Calculated properties

crystal	case	theory	remark	strain energy referenced to the fully relaxed, stress-free cell [meV per formula unit]	mean in-plane stress (positive for tension) [GPa]
Al-substituted anatase TiO2 with 2 Al on the Ti sublattice and 1 vacancy on the O sublattice per 8 f.u.	lowest arrangement found, (101) film at 0% biaxial strain, space group P-1	DFT-PBEsol	not checked against measurements; the anatase cell is partly reconstructed; for one orientation of the dopants	0.0	0.0
TiO2 in its rutile form	(111) thin film, +3% in-plane biaxial strain, Cc symmetry	r²SCAN+rVV10	not checked against measurements	62.1	9.4